At the r2SCAN level, the (123) surface plane of Fe<sub>2</sub>Pd<sub>3</sub>CuAl<sub>6</sub> (Immm) shows an E<sub>vac</sub> − E<sub>F</sub> of 4.77 eV.

According to r2SCAN, the (10-11) surface plane of vanadium nitride (P6<sub>3</sub>/mmc) has an E<sub>vac</sub> − E<sub>F</sub> of 4.32 eV. Experiment gives VN (Fm-3m) a work function of 3.56 eV.

According to r2SCAN, the (0001) surface plane of Mn<sub>4</sub>Rh<sub>3</sub>Pt (R-3m) has an E<sub>vac</sub> − E<sub>F</sub> of 4.34 eV.

According to r2SCAN, the (20-1) surface plane of Er<sub>2</sub>RhSi<sub>2</sub> (C2/m) has an E<sub>vac</sub> − E<sub>F</sub> of 3.05 eV.

At the r2SCAN level, the (210) surface plane of Co<sub>2</sub>Rh (Pnma) shows an E<sub>vac</sub> − E<sub>F</sub> of 4.91 eV.

At the r2SCAN level, the (211) surface plane of W<sub>3</sub>Al (Pm-3n) shows an E<sub>vac</sub> − E<sub>F</sub> of 4.45 eV.

According to r2SCAN, the (10-13) surface plane of CrRu<sub>3</sub>Si<sub>2</sub> (P-3m1) has an E<sub>vac</sub> − E<sub>F</sub> of 4.59 eV.

At the r²SCAN+rVV10 level, the (10-1) surface plane of niobium triselenide (P2<sub>1</sub>/m) shows an E<sub>vac</sub> − E<sub>F</sub> of 4.75 eV.

At the r2SCAN level, the (110) surface plane of α-Rh<sub>2</sub>As shows an E<sub>vac</sub> − E<sub>F</sub> of 4.73 eV.

At the r2SCAN level, the (331) surface of fluorite-type PtAl2 (Fm-3m) shows an E<sub>vac</sub> − E<sub>F</sub> of 4.45 eV.

At the r2SCAN level, the (21-30) surface of WReC2 (P63/mmc) shows an E<sub>vac</sub> − E<sub>F</sub> of 4.61 eV.

According to r2SCAN, the (0001) surface plane of CaPd<sub>4</sub>Ga<sub>3</sub> (P6<sub>3</sub>/mmc) has an E<sub>vac</sub> − E<sub>F</sub> of 2.25 eV.